## Sc₃PtAl₃Sn₂ (space group P6̄2m, No. 189)
r²SCAN results
Fermi-level DOS projected onto Sc 3d orbitals (per eV per Sc atom): 0.91
Fermi-level DOS projected onto Pt 5d orbitals (per eV per Pt atom): 0.34
Fermi-level DOS projected onto Al 3p orbitals (per eV per Al atom): 0.27
Fermi-level DOS projected onto Sn 5s orbitals (per eV per Sn atom): 0.024
Fermi-level DOS projected onto Sn 5p orbitals (per eV per Sn atom): 0.16

## Tl₃Sn₂TaS₆ (space group C2/m, No. 12)
r²SCAN+rVV10 results
effective mass of electrons along the crystallographic a axis: 0.68 m₀
me*[010]: 0.75 m₀
effective electron mass along c*: 4.8 m₀

## C₁₄H₁₇N₃ (space group P1̄, No. 2)
r²SCAN+rVV10 shifted to the HSE06 gap results
lowest photon energy with direct absorption coefficient α_dir ≥ 1 μm⁻¹: 3.52 eV
theoretical blueshift of the absorption onset from the bandgap: 0.03 eV
lowest photon energy with direct absorption coefficient α_dir ≥ 10 μm⁻¹: 3.56 eV
α_dir(589 nm): 0.00 per μm
theoretical maximum power conversion efficiency of a 0.5 μm thick solar cell from direct absorption: 1.2 %

## CrRuRh₂ (space group I4/mmm, No. 139), 99Ru Mössbauer spectrum
r²SCAN results
Ru isomer shift relative to Ru metal: -0.01 mm/s
quadrupolar coupling constant at the Ru nucleus: -0.03 mm/s
Vzz at the Ru nucleus: -0.44 ×10²¹ V/m²
EFG asymmetry (Ru): 0.00

## Pb4SeBr6 (space group Imm2)
r²SCAN+rVV10 results
conduction-band effective mass: 0.38 m₀

## AgAl₂Se₄ (space group I4̄, No. 82)
r²SCAN+rVV10 results
DOS at the Fermi level: 0.52 per eV per atom

## CsBaPaS4 (space group I4mm)
r²SCAN+rVV10 shifted to the HSE06 gap results
refractive index perpendicular to the c axis at 589 nm: 2.46
c-axis refractive index at 589 nm: 2.48

## Rb₈O₃I₂ (space group C2/m, No. 12)
r²SCAN+rVV10 results
mean atomic volume: 38.3 A^3/atom